Calculated properties

BiNb6S8 in P-3; r²SCAN+rVV10; largest principal plasma frequency 3.29 eV; ħω_p,max − ħω_p,min 1.84 eV
Lu2ZrSb2 in P4/nmm; r²SCAN+rVV10; largest principal plasma frequency 3.25 eV; intermediate-to-minimum plasma frequency ratio 4.6
lanthanum monogermanide (LaGe) in Pnma; r²SCAN+rVV10; largest principal plasma frequency 3.76 eV; intermediate-to-minimum plasma frequency ratio 1.0
Lu3Sn2Ge3 in Cmcm; r²SCAN+rVV10; largest principal plasma frequency 5.21 eV; ħω_p,max − ħω_p,min 3.51 eV
In5N3 in P3m1; r²SCAN+rVV10; largest principal plasma frequency 4.51 eV; ħω_p,max − ħω_p,min 3.29 eV
Au4Zn3Bi2 in I4/mmm; r²SCAN+rVV10; largest principal plasma frequency 6.01 eV; ħω_p,max − ħω_p,min 1.78 eV
Li2ZnSi in P6_3/mmc; r²SCAN+rVV10; largest principal plasma frequency 3.48 eV; ħω_p,max − ħω_p,min 1.70 eV
PrPt2B2C in I4/mmm; r²SCAN+rVV10; largest principal plasma frequency 5.23 eV; ħω_p,max − ħω_p,min 0.17 eV
KCu4S3 in P4/mmm; r²SCAN+rVV10; largest principal plasma frequency 2.59 eV; ħω_p,max − ħω_p,min 1.36 eV
YB2C2 in P4/mbm; r²SCAN+rVV10; largest principal plasma frequency 5.26 eV; ħω_p,max − ħω_p,min 0.02 eV
titanium monoxide (TiO) in P-62m; r²SCAN+rVV10; largest principal plasma frequency 1.97 eV; ħω_p,max − ħω_p,min 0.06 eV
La2ZnSb4 in P-4m2; r²SCAN+rVV10; largest principal plasma frequency 5.28 eV; ħω_p,max − ħω_p,min 3.51 eV
Nb4C2PCl2 in R3m; r²SCAN+rVV10; largest principal plasma frequency 4.90 eV; ħω_p,max − ħω_p,min 4.18 eV
Y4Ni2RuI2 in P-3m1; r²SCAN+rVV10; largest principal plasma frequency 2.62 eV; intermediate-to-minimum plasma frequency ratio 2.0
Sr3In4Pb in Cmcm; r²SCAN+rVV10; largest principal plasma frequency 2.36 eV; ħω_p,max − ħω_p,min 1.02 eV
La2ThB6C3 in R-3m; r²SCAN+rVV10; largest principal plasma frequency 4.34 eV; ħω_p,max − ħω_p,min 1.13 eV
CuAg3Al8 in P4/mmm; r²SCAN+rVV10; largest principal plasma frequency 8.40 eV; ħω_p,max − ħω_p,min 3.41 eV
CaPdH2 in P4/mmm; r²SCAN+rVV10; largest principal plasma frequency 6.53 eV; ħω_p,max − ħω_p,min 1.75 eV
Na4AuBi5 in P4/mmm; r²SCAN+rVV10; largest principal plasma frequency 7.76 eV; ħω_p,max − ħω_p,min 5.98 eV
lanthanum monohydride (LaH) in P4_2/mmc; r²SCAN+rVV10; largest principal plasma frequency 3.90 eV; ħω_p,max − ħω_p,min 0.36 eV
1T-tantalum carbosulfide; r²SCAN+rVV10; largest principal plasma frequency 5.05 eV; in-plane averaged ω_p 5.05 eV
Ca2Cu2Br in P63/mmc; r²SCAN+rVV10; largest principal plasma frequency 4.95 eV; ħω_p,max − ħω_p,min 4.11 eV
Sr7Tl6Br2 in I4/mmm; r²SCAN+rVV10; largest principal plasma frequency 5.07 eV; ħω_p,max − ħω_p,min 4.61 eV
Y3Ni3Ga in Cmcm; r²SCAN+rVV10; largest principal plasma frequency 3.72 eV; plasma frequency anisotropy ω_p,max/ω_p,min 1.59
NdIrPt2Be2 in Cccm; r²SCAN+rVV10; largest principal plasma frequency 7.64 eV; ħω_p,max − ħω_p,min 4.44 eV
Lu2Ni2Pb in Cmmm; r²SCAN+rVV10; largest principal plasma frequency 5.81 eV; ħω_p,max − ħω_p,min 2.93 eV
Ti4Au3Cd5 in P4/mmm; r²SCAN+rVV10; largest principal plasma frequency 4.54 eV; ħω_p,max − ħω_p,min 1.41 eV
1T-RhTe2 in P-3m1; r²SCAN+rVV10; largest principal plasma frequency 5.78 eV; in-plane averaged ω_p 5.78 eV
Lu5Ir3 in P63/mcm; r²SCAN+rVV10; largest principal plasma frequency 2.49 eV; ħω_p,max − ħω_p,min 0.05 eV
Ti2Ga3 in P4/m; r²SCAN+rVV10; largest principal plasma frequency 3.89 eV; ħω_p,max − ħω_p,min 0.94 eV
Sr2PtZnGe2 in P-6m2; r²SCAN+rVV10; largest principal plasma frequency 5.16 eV; ħω_p,max − ħω_p,min 4.23 eV
Sc2RuSi2 in C2/m; r²SCAN+rVV10; largest principal plasma frequency 2.38 eV; ħω_p,max − ħω_p,min 0.74 eV